Computed values

Q: What does r²SCAN on r²SCAN+rVV10 geometries give for a surface N atom (bonded to H and 2 Si; 1.8 Å below the surface's top heavy atom; one of 5 alike) of amorphous Si3N4 with 4.3 F and 4.3 NH per nm² (remark: one small patch, and a learned potential made the glass; the surface is metastable, as it has a lower form)?
A: The net Bader charge of the nitrogen atom in the ground state is -1.97 e, the Bader charge of N with the core hole (hole charge included) is -1.63 e and the range (max − min) of N 1s shifts over like atoms in the initial-state approximation is 0.54 eV.